First-principles data

| formula | system | functional | remark | result |
|---|---|---|---|---|
| methylated amorphous SiO2 with 2.8 × 10¹⁴ Si-CH3/cm² and 1.4 × 10¹⁴ OH/cm² (SiOCH model) | reaction OH* + OctSH → C8H17S* + H2O (OctSH = 1-octanethiol), lateral cell area 2.90 nm², under 10 Pa of gas | transition-state theory on rev-vdW-DF2//r²SCAN+rVV10 | this method missed its lab check on sticking probabilities; one patch of a glass that a learned potential made; the slab may have a lower form | log10 of the net rate per site in s⁻¹, ignoring competing reactions (150 °C) -12.0; log10 of the net rate per site in s⁻¹, ignoring competing reactions (250 °C) -10.4; log10 of the net rate per site in s⁻¹, ignoring competing reactions (350 °C) -9.3; log10 of the net rate per site in s⁻¹, ignoring competing reactions (450 °C) -8.4 |
| clean Ru(0001) | reaction [C6H6N]* + RuCpEt(CO)2 → [C6H6N]Ru(C5H5)Et(CO)* + CO (RuCpEt(CO)2 = dicarbonyl(cyclopentadienyl)(ethyl)ruthenium) at a full inhibitor layer of aniline (bound by aniline → C6H6N* + ½ H2; 1.9 per nm²), lateral cell area 1.57 nm², under 10 Pa of gas | transition-state theory on optB88-vdW//r²SCAN+rVV10 | not checked against measurements; with estimated vibrations | log10 of the net rate per site in s⁻¹, ignoring competing reactions (150 °C) -11.9; log10 of the net rate per site in s⁻¹, ignoring competing reactions (250 °C) -8.8; log10 of the net rate per site in s⁻¹, ignoring competing reactions (350 °C) -7.8 |
| amorphous Al2O3 with 7.2 OH/nm² | reaction Mo(CO)6 → Mo(CO)5* + CO at a full inhibitor layer of hexanethiol (bound by HexSH + OH* → C6H13S* + H2O; 4.5 per nm²), less one molecule per cell,, lateral cell area 1.11 nm², under 10 Pa of gas | transition-state theory on optB88-vdW//r²SCAN+rVV10 | not checked against measurements; from a constrained structure, not a true saddle; one patch of a glass that a learned potential made; the slab has a lower form; with estimated vibrations | log10 of the net rate per site in s⁻¹, ignoring competing reactions (150 °C) -25.4; log10 of the net rate per site in s⁻¹, ignoring competing reactions (250 °C) -20.6; log10 of the net rate per site in s⁻¹, ignoring competing reactions (350 °C) -17.4 |
| amorphous Si3N4 with 4.3 NH2 and 4.3 NH per nm² | reaction Mo(CO)6 → Mo(CO)5* + CO at a full inhibitor layer of CF3COOH (bound by CF3COOH + NH2* → C2O2F3* + NH3; 3.4 per nm²), 1.16 nm² cell, gas at 10 Pa | transition-state theory on HSE06-D3(BJ)//r²SCAN+rVV10 | not checked against measurements; from a constrained structure, not a true saddle; its edge-sharing tetrahedra may be unusually reactive; one patch of a glass that a learned potential made; the slab has a lower form; with estimated vibrations | log10 of the net rate per site in s⁻¹, ignoring competing reactions (150 °C) -19.1; log10 of the net rate per site in s⁻¹, ignoring competing reactions (250 °C) -15.5; log10 of the net rate per site in s⁻¹, ignoring competing reactions (350 °C) -13.1 |